InSnBi (space group F-43m, #216) by r²SCAN => volume 32 Å³ per atom
ordered Ta0.5Nb0.5Au5 (space group C2/m, #12) by GGA-PBEsol => volume 17 Å³ per atom
Cd3ZnHgSe3Te2 (space group Cm) by HISS => volume 30 Å³ per atom
SrGeSSe (space group P4/mmm, #123) by MS0 => mean electron effective mass 0.18 electron masses
ZnSnF6 (space group R-3, #148) by r2SCAN+D3(BJ) => mean electronic relative permittivity 2.253, long-wavelength refractive index (mean over directions) 1.501, birefringence (extraordinary less ordinary index) 0.012
K2InLiTeSe (space group I212121, #24) by DFT-LDA => volume 29 Å³ per atom
Ge5C (space group P21, #4), uniaxial strain ∥ [010]: +1.5% by r²SCAN (remark: doubtful) => energy relative to the unstrained cell 0.442 meV/atom
V5Ga (space group P2/m) by GGA-PBEsol => density of states within about 0.4 eV of the Fermi level 1.050 states/eV per atom, highest zone-centre vibration of the computed cell 318.0 cm⁻¹
Ag2CdSe4 (space group I41/a) by DFT-LDA => formation energy 0.0 eV per atom
Mg2Cd4TeSSe4 (space group C2/m) by r2SCAN+D3(BJ) (remark: doubtful: it includes the strain energy of another functional's geometry) => formation energy -0.9 eV per atom
AuSb2 (space group Pnnm, #58), keeping the PdSb2 lattice by PET-OMAD-S (machine-learned potential) => lowest optical phonon at the zone centre (negative if imaginary) 26.55 cm⁻¹
TiNbCAs (space group P-6m2) by DFT-LDA => theoretical band gap 0.0 eV
BaMgO2 (space group P4/nmm) by DFT-LDA => volume 15 Å³ per atom
ordered Cs0.5K0.5CdAs0.75P0.25 (space group Cm, #8) by PET-MAD-S 1.6 (machine-learned potential) => bulk modulus 30 GPa
ordered Mg0.25Hg0.25Zn0.5S (space group I-42m, #121) by HSE => theoretical band gap 2.7 eV
ZrPd (space group Cmcm) by GGA-PBEsol => bulk modulus 149 GPa